Simulation summary

WC run on CaHI (P63/mmc) finished: formation energy = -1.32 eV per atom
DFT (LDA) run on AgCo (P-6m2, No. 187), -3.6% uniaxial strain along [11-20] finished: lattice constant a = 2.655 Å, lattice constant c = 4.420 Å, density = 10.56 g/cm³, mean distance to the nearest neighbour = 2.546 Å, shortest distance from Co to its first shell of neighbours = 2.546 Å, longest distance from Co to its first shell of neighbours = 2.686 Å
DFT (LDA) run on NbSi4Ti (C2/m, No. 12), +1.5% biaxial strain in the (001) plane finished: volume = 14.4 Å³ per atom
revPBE run on Cd2ZnS3 (I-4m2), +3% biaxial strain in the (001) plane finished: calculated smallest direct gap = 1.329 eV